Task: estimate the r2SCAN+rVV10 result for TeS2 [P-3m1].
Answer: mean Bader basin volume (Te) 19.7 Å³ and mean Bader basin volume (S) 27.0 Å³

Q: What does r2SCAN+U give for Fe2Nb2O7 [C2/m, no. 12]?
A: The mean Bader basin volume (Fe) is 10.7 Å³, the mean Bader basin volume (Nb) is 10.4 Å³ and the mean Bader basin volume (O) is 15.7 Å³.

Q: What does r2SCAN+rVV10 give for C17H14AgClN2O5 [P21/m]?
A: The mean Bader basin volume (Ag) is 21.8 Å³, the mean Bader basin volume (C) is 10.9 Å³, the mean Bader basin volume (O) is 17.1 Å³, the mean Bader basin volume (N) is 12.6 Å³, the mean Bader basin volume (H) is 6.0 Å³ and the mean Bader basin volume (Cl) is 5.5 Å³.

Q: What does r2SCAN give for Ra2Nb2O7 [Cmc21]?
A: The mean Bader basin volume (Ra) is 26.1 Å³, the mean Bader basin volume (Nb) is 10.0 Å³ and the mean Bader basin volume (O) is 14.9 Å³.

Task: estimate the r2SCAN+rVV10 result for Rb3Cr2NpSe6 [C2/m, no. 12].
Answer: mean Bader basin volume (Rb) 27.1 Å³, mean Bader basin volume (Cr) 11.6 Å³, mean Bader basin volume (Np) 21.5 Å³ and mean Bader basin volume (Se) 32.5 Å³

Q: What does r2SCAN give for Sc2NbFe9 [R-3m, no. 166]?
A: The mean Bader basin volume (Sc) is 10.8 Å³, the mean Bader basin volume (Nb) is 16.6 Å³ and the mean Bader basin volume (Fe) is 14.2 Å³.

Task: estimate the r2SCAN result for MgPd15Sb4 [P4/mmm, no. 123].
Answer: mean Bader basin volume (Mg) 5.5 Å³, mean Bader basin volume (Pd) 16.5 Å³ and mean Bader basin volume (Sb) 17.1 Å³

Q: What does r2SCAN+rVV10 give for Rb2CdCl2F2 [I4/mmm]?
A: The mean Bader basin volume (Rb) is 25.1 Å³, the mean Bader basin volume (Cd) is 14.5 Å³, the mean Bader basin volume (Cl) is 33.6 Å³ and the mean Bader basin volume (F) is 14.8 Å³.

Q: What does r2SCAN+rVV10 give for Na3Sr3GaAs4 [P6_3mc, no. 186]?
A: The mean Bader basin volume (Na) is 11.4 Å³, the mean Bader basin volume (Sr) is 20.4 Å³, the mean Bader basin volume (Ga) is 16.1 Å³ and the mean Bader basin volume (As) is 46.2 Å³.

Task: estimate the r2SCAN+rVV10 result for Ba3Ta2S8 [P2/m].
Answer: mean Bader basin volume (Ba) 26.2 Å³, mean Bader basin volume (Ta) 11.8 Å³ and mean Bader basin volume (S) 27.8 Å³

Q: What does r2SCAN give for BaAuSn2 [Cmcm]?
A: The mean Bader basin volume (Ba) is 28.5 Å³, the mean Bader basin volume (Au) is 28.6 Å³ and the mean Bader basin volume (Sn) is 30.3 Å³.

Task: estimate the r2SCAN+U result for CaYCr2O8 [F222].
Answer: mean Bader basin volume (Ca) 11.2 Å³, mean Bader basin volume (Y) 12.2 Å³, mean Bader basin volume (Cr) 7.3 Å³ and mean Bader basin volume (O) 15.2 Å³